At the r2SCAN meta-GGA level, a Ga_Pb center (11-fold site) in Ba-Pb compound Ba3Pb5 [Cmcm, no. 63] (1 out of 20) shows a lattice constant a of 11.31 Å, a lattice constant b of 9.219 Å, a lattice constant c of 11.41 Å, a mean distance from the doped site to its 11 nearest neighbours of 3.556 Å and a change in volume per atom of -0.519 %. At the r2SCAN+rVV10 level, Mn substituting for Ti in ZrTi2TaGe2 [P4mm] (1 in 8) (remark: doubtful: the cells may be in different spin or electronic states, so their differences needn't come from the stated change) shows a density of states within about 0.4 eV of the Fermi level of 0.539 states/eV per atom.